Within DFT (PBEsol), rhombohedral CoPdNi$_{3}$(11$\bar{2}$0) in R3m (5.1-Å-thick slab) is found to have a γ$_{surf}$ of 2.3 J/m².
cubic TiAl$_{3}$(111) (11.4-Å-thick slab) was studied in DFT-LDA (remark: doubtful: it includes the strain energy of another functional's geometry), where its γ$_{surf}$ equals 1.2 J/m².
Within DFT (r2SCAN), monoclinic YWN$_{3}$(001) in C2/c (8.7-Å-thick slab) is found to have a γ$_{surf}$ of 1.8 J/m².
The (110) surface of Sc5RhGa4 in P4/mmm (4.7 Å film) was studied in DFT (PBEsol), where its γ$_{surf}$ equals 1.4 J/m².
The (010) surface of LaRu2B2 in Fddd (6.8 Å film) was studied in HSE03 (remark: doubtful: it includes the strain energy of another functional's geometry), where its γ$_{surf}$ equals 2.1 J/m².
tetragonal BaMg$_{2}$Bi$_{2}$(101) in I4/mmm (8.8-Å-thick slab) was studied in PET-OMAD-S (machine-learned potential), where its γ$_{surf}$ equals 0.5 J/m².
Within vdW-DF3-opt1, the (111) surface of L12 TaRh3 in Pm-3m (17.8 Å film) (remark: doubtful: it includes the strain energy of another functional's geometry) is found to have a γ$_{surf}$ of 2.8 J/m².
Within HSEsol, orthorhombic Ba$_{3}$Ga$_{2}$Ge$_{2}$(010) in Immm (10.0-Å-thick slab) (remark: doubtful: it includes the strain energy of another functional's geometry) is found to have a γ$_{surf}$ of 0.8 J/m².
Within DFT (PBEsol), tetragonal BaIrNiSi$_{2}$(100) in I$\bar{4}$m2 (4.0-Å-thick slab) is found to have a γ$_{surf}$ of 1.4 J/m².
Within hybrid DFT (HSE06), the (110) surface of Cs2AgIrCl6 in Fm-3m (14.2 Å film) is found to have a γ$_{surf}$ of 0.2 J/m².
monoclinic Sr$_{2}$Ga$_{2}$Al(010) in C2/m (4.6-Å-thick slab) was studied in DFT (PBEsol), where its γ$_{surf}$ equals 0.7 J/m².
Within r²SCAN+SOC, the (010) surface of Mg2Y3Au3Zn in Amm2 (13.0 Å film) (remark: doubtful: it includes the strain energy of another functional's geometry) is found to have a γ$_{surf}$ of 1.4 J/m².
Within DFT-LDA, monoclinic K$_{2}$SrCd$_{2}$O$_{4}$(010) in C2/m (7.4-Å-thick slab) (remark: doubtful: it includes the strain energy of another functional's geometry) is found to have a γ$_{surf}$ of 0.7 J/m².
rhombohedral ZnSe(11$\bar{2}$0) in R3m (4.0-Å-thick slab) was studied in optB88-vdW (remark: doubtful: it includes the strain energy of another functional's geometry), where its γ$_{surf}$ equals 0.5 J/m². In the lab, ZnSe (F-43m) shows a surface energy of 0.6 J/m² ((110) face, fracture energy, fracture experiments).
orthorhombic GaAlAsSb(010) in Pmm2 (10.5-Å-thick slab) was studied in DFT (PBEsol), where its γ$_{surf}$ equals 0.6 J/m².
monoclinic Ga$_{8}$Al$_{3}$(100) in C2/m (4.3-Å-thick slab) was studied in DFT-LDA (remark: doubtful: it includes the strain energy of another functional's geometry), where its γ$_{surf}$ equals 0.8 J/m².
rhombohedral CdHgSeTe(11$\bar{2}$0) in R3m (8.9-Å-thick slab) was studied in BEEF-vdW (remark: doubtful: it includes the strain energy of another functional's geometry), where its γ$_{surf}$ equals 0.2 J/m².
Within hybrid DFT (HSE06), orthorhombic RhPd$_{5}$(100) in Cmmm (7.7-Å-thick slab) (remark: doubtful: it includes the strain energy of another functional's geometry) is found to have a γ$_{surf}$ of 1.7 J/m².
Within DFT (r2SCAN), tetragonal RhCoP(100) in P4/nmm (14.0-Å-thick slab) is found to have a γ$_{surf}$ of 2.2 J/m².
Within DFT (r2SCAN), monoclinic Y$_{2}$Al$_{3}$Si$_{2}$(100) in C2/m (5.0-Å-thick slab) is found to have a γ$_{surf}$ of 1.2 J/m².
Within MACE-MPA-0 (machine-learned potential), monoclinic NiAl$_{2}$(100) in C2/m (6.4-Å-thick slab) is found to have a γ$_{surf}$ of 1.1 J/m².
orthorhombic CdHgOSe(100) in Pca2$_{1}$ (16.7-Å-thick slab) was studied in DFT (PBEsol), where its γ$_{surf}$ equals 0.4 J/m².
tetragonal AgSn$_{4}$Sb$_{5}$(001) in I4/mmm (15.0-Å-thick slab) was studied in PET-OMat-S (machine-learned potential), where its γ$_{surf}$ equals 0.2 J/m².
Within hybrid DFT (HSE06), the (010) surface of Ga3AlP3As in Pmm2 (9.7 Å film) is found to have a γ$_{surf}$ of 0.8 J/m².
Within HISS, the (11-20) surface of SrCaNI in R-3m (9.6 Å film) (remark: doubtful: it includes the strain energy of another functional's geometry) is found to have a γ$_{surf}$ of 0.6 J/m².
Within hybrid DFT (HSE06), monoclinic PtSn$_{2}$(100) in P2$_{1}$/c (12.1-Å-thick slab) (remark: doubtful: it includes the strain energy of another functional's geometry) is found to have a γ$_{surf}$ of 0.9 J/m².
Within DFT (PBEsol), monoclinic InAlSe$_{2}$(010) in Cc (4.3-Å-thick slab) is found to have a γ$_{surf}$ of 0.4 J/m².
hexagonal Y$_{2}$Fe$_{3}$Al(10$\bar{1}$0) in P6$_{3}$/mmc (13.4-Å-thick slab) was studied in hybrid DFT (HSE06) (remark: doubtful: it includes the strain energy of another functional's geometry), where its γ$_{surf}$ equals 1.0 J/m².
The (101) surface of Ti4CoSn in P4/mcc (4.0 Å film) was studied in hybrid DFT (HSE06) (remark: doubtful: it includes the strain energy of another functional's geometry), where its γ$_{surf}$ equals 1.6 J/m².
The (11-20) surface of BaMgCu2 in R-3m (4.5 Å film) was studied in TM (remark: doubtful: it includes the strain energy of another functional's geometry), where its γ$_{surf}$ equals 0.8 J/m².
Within vdW-DF2, tetragonal Ta$_{4}$Ir(100) in I4/m (10.7-Å-thick slab) (remark: doubtful: it includes the strain energy of another functional's geometry) is found to have a γ$_{surf}$ of 2.4 J/m².
Within MACE-MPA-0 (machine-learned potential), tetragonal Mg$_{4}$Sc$_{5}$Al(110) in P4/mmm (5.0-Å-thick slab) is found to have a γ$_{surf}$ of 1.0 J/m².